- Si (Fd-3m), Mo on Si's site at the 90° Shockley partial, Burgers vector 1/6⟨112⟩, line along ⟨110⟩, glide plane (111), core structure: glide set, with the single-period reconstruction, one defect per 15.4 Å of line: HSE06 on r²SCAN geometries (remark: the same calculation in r2SCAN missed its lab check) E_b to the dislocation (E_b > 0 attractive), E_F at midgap, q_core = -1, q_bulk = 0 1.08 eV, E_b to the dislocation (q = 0, E_b > 0 attractive) 1.05 eV, E_b to the dislocation (q = -1, E_b > 0 attractive) 1.63 eV
- tantalum (Im-3m, No. 229), Y_Ta at the 1/2⟨111⟩ edge dislocation, b = 1/2⟨111⟩, line direction ⟨112⟩, slip plane (110), defect spacing of 8.0 Å along the line: PBEsol (remark: the same calculation in r2SCAN missed its lab check) defect–dislocation interaction energy, with attraction counted as positive 1.23 eV
- silicon carbide (P6_3mc, No. 186), interstitial C at the C core of the Frank partial of vacancy type, polytype 4H, Burgers vector b = 1/4[0001], line sense ⟨11-20⟩, fault lying in (0001), best core structure located, defects 12.3 Å apart along the core: HSE06 on r²SCAN geometries (remark: the same calculation in r2SCAN missed its lab check in Si; the core shifts or is rebuilt, so it depends on the defects' spacing; may include the metastable core's own relaxation) E_b to the dislocation (q = 0, E_b > 0 attractive) 5.03 eV, E_b to the dislocation (q = +2, E_b > 0 attractive) 4.66 eV, E_b to the dislocation (q = +1, E_b > 0 attractive) 4.75 eV
- germanium (Fd-3m, No. 227), Ti interstitial at the Lomer dislocation, Burgers vector 1/2⟨110⟩, line along ⟨110⟩, glide plane (001), core structure: 5/7 ring, one defect per 16.1 Å of line: r²SCAN (remark: this method missed its lab check in Si; may be much too strong, as the cell's other dislocations add to the shear; the crystal between the cell's cores is strongly sheared) E_b to the dislocation (q = +1, E_b > 0 attractive) 0.67 eV
- InP (F-43m), interstitial Be at the In core of the 30° Shockley partial, Burgers vector 1/6⟨112⟩, line along ⟨110⟩, glide plane (111), core structure: glide set, with its core atoms paired along the line, one defect per 16.7 Å of line: HSE06 on r²SCAN geometries (remark: the same calculation in r2SCAN missed its lab check in Si; the core shifts or is rebuilt, so it depends on the defects' spacing; includes the potential of a charged line, which depends on the cell) E_b to the dislocation (q = +2, E_b > 0 attractive) 1.07 eV
- Nb (Im-3m), interstitial Nb at the 1/2⟨111⟩ screw dislocation, Burgers vector 1/2⟨111⟩, line along ⟨111⟩, one defect per 8.5 Å of line: RPBE on PBEsol geometries (remark: the same calculation in r2SCAN missed its lab check in other metals; may not be converged with the cell's size) defect–dislocation interaction energy, with attraction counted as positive 0.47 eV
- gallium arsenide (F-43m, No. 216), Mn on Ga's site at the As core of the perfect 60° dislocation, Burgers vector 1/2⟨110⟩, line along ⟨110⟩, glide plane (111), core structure: glide set, with a 5/7 ring and a single period, one defect per 16.0 Å of line: HSE06 on r²SCAN geometries (remark: the same calculation in r2SCAN missed its lab check in Si; includes the potential of a charged line, which depends on the cell) E_b to the dislocation (q = -1, E_b > 0 attractive) 0.61 eV
- gallium antimonide (F-43m, No. 216), substitutional C on the Sb site at the Sb-core 30° Shockley partial, Burgers vector 1/6⟨112⟩, line along ⟨110⟩, glide plane (111), core structure: glide set, with its core atoms paired along the line, one defect per 17.3 Å of line: HSE06 on r²SCAN geometries (remark: the same calculation in r2SCAN missed its lab check in Si; includes the potential of a charged line, which depends on the cell; an electronic state is unsure) E_b to the dislocation (q = -1, E_b > 0 attractive) 0.64 eV